{"compound": "SrAgZnGa", "space_group": "R3m", "method": "BEEF-vdW", "mean density of states in a window of roughly ±0.2 eV centred on E_F [states/eV per atom]": 0.498, "Fermi velocity averaged over the Fermi surface [10⁵ m/s]": 5.539}
{"compound": "orthorhombic O₄WY", "space_group": "Cmmm, #65", "method": "DFT (LDA)", "mean density of states in a window of roughly ±0.2 eV centred on E_F [states/eV per atom]": 0.444}
{"compound": "trigonal N₆Ti₄VZr", "space_group": "P3m1, #156", "method": "PET-OMAD-S (machine-learned potential)", "B_0 [GPa]": 270}
{"compound": "monoclinic CaMoO₆Pb₂", "space_group": "C2/m, #12", "method": "N12", "elastic Debye temperature θ_D [K]": 311.7}
{"compound": "orthorhombic AgCu₄Pt₄Ti", "space_group": "Pmmm, #47", "system": "under biaxial strain of -4.5% in the (100) plane, other dimensions fixed", "method": "EAM (force field)", "remark": "doubtful: it relaxed to a cell whose proportions differ from the given one's by over 8%", "frequency of the lowest Γ-point optical mode (negative values denote imaginary frequencies) [1/cm]": 34.92}
{"compound": "tetragonal CdMg₅Sn₂Zn₄", "space_group": "I4/mmm, #139", "system": "biaxial ε_∥ = +1.6%, (001) plane", "method": "DFT-PBEsol", "frequency of the lowest Γ-point optical mode (negative values denote imaginary frequencies) [1/cm]": 28.29}
{"compound": "hexagonal Hf₄InN₂Zn", "space_group": "P6̄m2, #187", "method": "DFT-PBEsol", "formation energy from the elements [eV/atom]": -1.09}
{"compound": "tetragonal BeCd₂MgTe₄", "space_group": "P4̄2m, #111", "method": "DFT-r2SCAN", "lattice parameter along the a axis [Å]": 6.323, "lattice parameter c [Å]": 6.273, "calculated density [g/cm^3]": 5.089, "mean nearest-neighbour distance [Å]": 2.617, "mean Te–neighbor distance (4 nearest neighbors) [Å]": 2.737}